Simulation summary

Task: estimate the LAK on r2SCAN geometries result for an In atom (with a share of the trapped electrons; neighbours O at 2.11, 2.19, 2.21 and 2.26 Å; nearest metal In at 2.83 Å; 3.32 Å from the defect) at interstitial H (charge -1; as a hydroxyl; nearest metals Ga at 2.4 Å, Zn at 2.6 Å, Zn at 2.8 Å, In at 2.9 Å and Ga at 3.0 Å) in amorphous phase of In-Ga-Zn-O with 4:2:3 cation stoichiometry (remark: such values missed their lab check, which had only other elements; a learned potential made the glass; metals trap two of the electrons, and in HSE06 such forms are almost never as stable as charge +1).
Answer: ¹¹⁵In nuclear quadrupole coupling constant (C_Q) -333 MHz and asymmetry parameter η of the electric field gradient tensor 0.56

Task: estimate the HSE06 on r2SCAN geometries result for an In atom (bonded to 6 O at 2.07 to 2.33 Å) in amorphous In-Ga-Zn oxide (In:Ga:Zn = 1:1:2) (defect-free, quenched sample 1) (remark: such values missed their lab check, which had only other elements; a learned potential made the glass).
Answer: ¹¹⁵In nuclear quadrupole coupling constant (C_Q) 204 MHz

Task: estimate the r²SCAN result for an In atom (bonded to 6 O; 3.48 Å from the defect) at interstitial H (charge -1; as H on metal; nearest metals Zn at 1.7 Å, In at 2.0 Å, Ga at 2.7 Å, In at 3.2 Å and In at 3.3 Å) in amorphous phase of In-Ga-Zn-O with 2:1:1 cation stoichiometry (remark: such values missed their lab check, which had only other elements; a learned potential made the glass; usually not the lowest form at this charge).
Answer: ¹¹⁵In nuclear quadrupole coupling constant (C_Q) 101 MHz and asymmetry parameter η of the electric field gradient tensor 0.51

Task: estimate the r²SCAN result for an In atom (bonded to 6 O at 2.06 to 2.54 Å) in amorphous InGaZnO4 (defect-free, quenched sample 2) (remark: such values missed their lab check, which had only other elements; a learned potential made the glass).
Answer: ¹¹⁵In nuclear quadrupole coupling constant (C_Q) -295 MHz and asymmetry parameter η of the electric field gradient tensor 0.78

Task: estimate the HSE06 on r2SCAN geometries result for an In atom (bonded to 7 O; 3.97 Å from the defect) at an O vacancy holding one H (charge +1; as H on metal; the missing O was bonded to 2 In and 1 Ga; nearest metals Ga at 1.8 Å, In at 2.6 Å, In at 2.6 Å, Ga at 2.9 Å and In at 3.6 Å) in In-Ga-O in the amorphous phase (In:Ga at. ratio 3:1) (remark: such values missed their lab check, which had only other elements; a learned potential made the glass).
Answer: ¹¹⁵In nuclear quadrupole coupling constant (C_Q) -122 MHz

Task: estimate the r²SCAN result for an In atom (with a share of the trapped electrons; neighbours O at 2.17, 2.18, 2.24, 2.34 and 2.48 Å; nearest metal In at 2.77 Å; 2.74 Å from the defect) at interstitial H (charge -1; as a hydroxyl; nearest metals Ga at 2.4 Å, Ga at 2.7 Å, In at 2.7 Å, Ga at 2.9 Å and Ga at 3.6 Å) in amorphous In-Ga oxide (In:Ga = 1:5) (remark: such values missed their lab check, which had only other elements; a learned potential made the glass; metals trap two of the electrons, and in HSE06 such forms are almost never as stable as charge +1; includes a lasting rearrangement of the glass).
Answer: ¹¹⁵In nuclear quadrupole coupling constant (C_Q) -298 MHz and asymmetry parameter η of the electric field gradient tensor 0.47

Q: What does LAK on r2SCAN geometries give for an In atom (bonded to 5 O; 3.24 Å from the defect) at an O vacancy holding one H (charge +1; as H on metal; the missing O was bonded to 4 In; nearest metals In at 2.2 Å, In at 2.2 Å, In at 2.4 Å, In at 2.6 Å and In at 3.6 Å) in amorphous In2O3 (remark: such values missed their lab check, which had only other elements; a learned potential made the glass; includes a lasting rearrangement of the glass)?
A: The ¹¹⁵In nuclear quadrupole coupling constant (C_Q) is 201 MHz.

Task: estimate the r²SCAN result for an In atom (bonded to 6 O; 3.80 Å from the defect) at interstitial H (charge -1; as a hydroxyl; nearest metals In at 2.7 Å, In at 2.8 Å, In at 2.9 Å, Ga at 2.9 Å and Zn at 3.1 Å) in amorphous phase of In-Ga-Zn-O with 3:1:1 cation stoichiometry (remark: such values missed their lab check, which had only other elements; a learned potential made the glass; it may ionize in a larger cell; metals trap two of the electrons, and in HSE06 such forms are almost never as stable as charge +1; includes a lasting rearrangement of the glass).
Answer: ¹¹⁵In nuclear quadrupole coupling constant (C_Q) 215 MHz and asymmetry parameter η of the electric field gradient tensor 0.18

Q: What does LAK on r2SCAN geometries give for an In atom (bonded to 6 O; 3.08 Å from the defect) at an O vacancy holding two H (charge +2; as one H on metal and a hydroxyl; the missing O was bonded to 3 In and 1 Ga; nearest metals In at 2.1 Å, Ga at 2.1 Å, In at 2.4 Å, In at 2.6 Å and In at 3.3 Å) in amorphous In-Ga oxide (In:Ga = 2:1) (remark: such values missed their lab check, which had only other elements; a learned potential made the glass)?
A: The ¹¹⁵In nuclear quadrupole coupling constant (C_Q) is 130 MHz.

Q: What does LAK on r2SCAN geometries give for an In atom (neighbours O at 2.13, 2.13, 2.14 and 2.22 Å; H at 1.75 Å; nearest metal In at 3.31 Å; 1.75 Å from the defect) at interstitial H (charge -1; as H on metal; nearest metals In at 1.8 Å, Ga at 2.7 Å, In at 2.9 Å, Ga at 3.3 Å and Ga at 3.7 Å) in amorphous phase of In-Ga-Zn-O with 2:2:1 cation stoichiometry (remark: such values missed their lab check, which had only other elements; a learned potential made the glass; usually not the lowest form at this charge; includes a lasting rearrangement of the glass)?
A: The ¹¹⁵In nuclear quadrupole coupling constant (C_Q) is -296 MHz and the asymmetry parameter η of the electric field gradient tensor is 0.69.

Task: estimate the LAK on r2SCAN geometries result for an In atom (with a share of the trapped electrons; neighbours O at 2.20, 2.21, 2.24, 2.40 and 2.54 Å; nearest metal Ga at 2.70 Å; 1.65 Å from the defect) at an O vacancy (charge 0; the missing O was bonded to 1 In and 2 Ga; nearest metals Ga at 1.6 Å, In at 1.6 Å, Ga at 2.7 Å, Ga at 3.0 Å and In at 3.2 Å) in In-Ga-O in the amorphous phase (In:Ga at. ratio 1:1) (remark: such values missed their lab check, which had only other elements; a learned potential made the glass).
Answer: ¹¹⁵In nuclear quadrupole coupling constant (C_Q) 291 MHz and asymmetry parameter η of the electric field gradient tensor 0.60

Q: What does LAK on r2SCAN geometries give for an In atom (bonded to 5 O; to 6 O without the defect; 2.48 Å from the defect) at an O vacancy (charge +2; the missing O was bonded to 3 In and 1 Zn; nearest metals In at 2.4 Å, In at 2.5 Å, In at 2.6 Å, Zn at 2.8 Å and In at 3.5 Å) in amorphous In-Ga-Zn oxide (In:Ga:Zn = 3:1:2) (remark: such values missed their lab check, which had only other elements; a learned potential made the glass)?
A: The ¹¹⁵In nuclear quadrupole coupling constant (C_Q) is -131 MHz.

Q: What does HSE06 on r2SCAN geometries give for an In atom (bonded to 5 O at 2.06 to 2.21 Å) (the 3rd highest in coupling of 3 such) in amorphous phase of In-Ga-Zn-O with 10:1:1 cation stoichiometry (defect-free, quenched sample 1) (remark: such values missed their lab check, which had only other elements; a learned potential made the glass)?
A: The ¹¹⁵In nuclear quadrupole coupling constant (C_Q) is -298 MHz.

Task: estimate the LAK on r2SCAN geometries result for an In atom (bonded to 5 O at 2.04 to 2.46 Å) in In-Zn-O in the amorphous phase (In:Zn at. ratio 1:3) (defect-free, quenched sample 2) (remark: such values missed their lab check, which had only other elements; a learned potential made the glass).
Answer: ¹¹⁵In nuclear quadrupole coupling constant (C_Q) -213 MHz

Task: estimate the HSE06 on r2SCAN geometries result for an In atom (bonded to 6 O at 2.15 to 2.26 Å) in amorphous phase of In-Ga-Zn-O with 5:1:3 cation stoichiometry (defect-free, quenched sample 1) (remark: such values missed their lab check, which had only other elements; a learned potential made the glass).
Answer: ¹¹⁵In nuclear quadrupole coupling constant (C_Q) -103 MHz

Q: What does LAK on r2SCAN geometries give for an In atom (bonded to 5 O at 2.07 to 2.29 Å) in amorphous phase of In-Ga-Zn-O with 2:3:1 cation stoichiometry (defect-free, quenched sample 1) (remark: such values missed their lab check, which had only other elements; a learned potential made the glass)?
A: The ¹¹⁵In nuclear quadrupole coupling constant (C_Q) is -125 MHz.